Simulation summary

* isolated slab with 6 metal-atom layers built from bulk ferroelectric Pca21 ZrO2 in the (010) orientation, polar axis c, with 1 × (3 O replaced by 2 N) on each face per 27 Å² cell: one-shot HSE06 on r²SCAN+rVV10 orbitals and geometries (remark: not checked against measurements; the k-mesh can miss a band edge) ionisation energy (mean of both faces) 5.83 eV, electron affinity (mean of both faces) 2.33 eV, theoretical band gap (counting any surface states) 3.50 eV